First-principles data

HSE06 hybrid DFT predicts that InSH in No. 187 (lattice fixed to that of LaSH) has a N(E) within ~0.2 eV of EF of 0.312 states/eV per atom and a mean Fermi velocity ⟨vF⟩ of 5.918 10⁵ m/s.